YZr2Ga, (110)-cut slab, ~8 Å thick, indexed on the ordered crystal's axes, outermost Zr replaced by Ta by HSE06 hybrid DFT => density of states within about 0.2 eV of the Fermi level 0.850 states/eV per atom
Ti3Cu2Ga (P4/mmm, #123), (101) facet, 10.8 Å slab by HSE12s => density of states within about 0.2 eV of the Fermi level 0.792 states/eV per atom
Sr3In4Ga2 (C2/m, #12), (010) facet, 4.9 Å slab by GGA-PBEsol => density of states within about 0.2 eV of the Fermi level 0.720 states/eV per atom
CaPdIn2 (Cmcm, #63) by LDA (VWN) => density of states within about 0.2 eV of the Fermi level 0.419 states/eV per atom
Ti2V2Ir (I4/mmm), (110) surface, 6.4 Å film by r2SCAN meta-GGA => density of states within about 0.2 eV of the Fermi level 1.112 states/eV per atom
HfRhCuZn (F-43m, #216), (110) facet, 4.4 Å slab by r2SCAN meta-GGA => density of states within about 0.2 eV of the Fermi level 0.761 states/eV per atom
Zr3Ti2Zn, (110) film, about 9 Å thick by HSE06 hybrid DFT => density of states within about 0.2 eV of the Fermi level 0.934 states/eV per atom
dihafnium nitride (Hf2N) (Pnnm, #58), (010) facet, 13.6 Å slab by GGA-PBEsol => density of states within about 0.2 eV of the Fermi level 0.682 states/eV per atom